Computed values

Calculations on BaSrMgB<sub>2</sub>S<sub>6</sub> [Cm] with WC yield a volume of 21.3 Å³ per atom.
With r2SCAN, we obtain for ZrMo<sub>2</sub>O<sub>8</sub> [Pmn2<sub>1</sub>] (+2% uniaxial strain along [010], other dimensions held) an energy relative to the unstrained cell of 1.274 meV/atom and a uniaxial stress, positive in tension of 1.020 GPa.
Calculations on CsNaCdO2 [C2/m] with PBEsol yield a formation energy of -1.17 eV per atom.
Calculations on La<sub>6</sub>InAgZn<sub>4</sub> [I4/mmm] with r2SCAN yield a formation energy of -0.37 eV per atom.
Calculations on V<sub>2</sub>Ir<sub>3</sub>Ga [P4/mmm] with HSE06 yield a density of states within about 0.2 eV of the Fermi level of 0.603 states/eV per atom.
Calculations on CO [Pnma] with SevenNet-l3i5+D3(BJ) (machine-learned potential) (remark: doubtful: it relaxed to a cell whose proportions differ from the given one's by over 8%) yield a volume of 22.5 Å³ per atom.
Calculations on CaMg<sub>2</sub>Sb<sub>2</sub> [P-3m1] (at 4 GPa) with LDA yield a calculated smallest direct gap of 1.463 eV.
With LDA, we obtain for HfZrTi<sub>2</sub>N<sub>4</sub> [Cmmm] a density of states within about 0.2 eV of the Fermi level of 0.405 states/eV per atom.